DFT results

Mg6Pd2AlGa (Pmm2, #25), under uniaxial strain of +0.5% in the [010] direction
functional: DFT (LDA)
density of electronic states g(E) within roughly 0.2 eV on either side of the Fermi level: 0.362 states/eV per atom

Ru2NiAl (Fm-3m, #225), (001)-plane biaxial strain: -0.5%
functional: DFT-r2SCAN
cell volume per atom: 12.7 Å³ per atom